Simulation summary

monoclinic YLuGe2O7 (C2, #5); rSCAN; electron effective mass m* 0.43 m_e